Simulation summary

Crystal & Space group & Case & Theory & Remark & Substitution energy [eV] \\
\hline
K$_2$SrBe$_2$F$_8$ & R$\bar{3}$m, No. 166 & substitutional Al on the Be site, substitution level 1/8 & MACE-MPA-0 (machine-learned potential) & - & 0.98 \\
LiBr (lithium bromide) & P4$_2$/mnm, No. 136 & substitutional Te on the Br site, substitution level 1/16 & PBEsol+D3(BJ) & doubtful: it includes the strain energy of another functional's geometry & 3.80 \\
Y$_8$Ge$_5$S & I$\bar{4}$, No. 82 & substitutional Sb on the Ge site (site 2 of 2), substitution level 1/10 & BEEF-vdW & doubtful: it includes the strain energy of another functional's geometry & -0.11 \\
ordered Mg$_{0.25}$Zn$_{0.75}$Pt & I4/mmm, No. 139 & substitutional Cd on the Zn site (next to 4 Mg and 8 Pt), substitution level 1/15 & PBEsol & - & 0.56 \\
Ti3WAl2C2 & P3m1 & Ag substituting for Ti (site 2 of 3), 1 in 12 & BEEF-vdW & doubtful: it includes the strain energy of another functional's geometry & 4.01 \\
hexagonal lanthanum oxide & P$\bar{3}$m1, No. 164 & substitutional Eu on the La site, substitution level 1/18 & MACE-MPA-0 (machine-learned potential) & - & 1.47 \\
VSi$_2$ (vanadium disilicide) & I4/mmm, No. 139 & substitutional Sn on the Si site, substitution level 1/18 & r2SCAN & - & 2.09 \\
MnAl (manganese aluminum) & P4/mmm, No. 123 & substitutional Pb on the Al site, substitution level 1/16 & SevenNet-l3i5 (machine-learned potential) & - & 2.10 \\
Cr3Si-type Mo$_3$Al & - & substitutional Pd on the Mo site, substitution level 1/24 & HSE06 & - & 1.05 \\
MgZr$_3$C$_2$ & P6$_3$/mmc, No. 194 & substitutional N on the C site, substitution level 1/12 & MACE-MPA-0 (machine-learned potential) & - & -1.64 \\
Ti$_5$Si$_3$ (pentatitanium trisilicide) & P6$_3$/mcm, No. 193 & substitutional Pt on the Si site, substitution level 1/12 & rev-vdW-DF2 & doubtful: it includes the strain energy of another functional's geometry & 0.46 \\
CuZnAs & Cmc21 & S substituting for As, 1 in 8 & HSE06 & - & 0.32 \\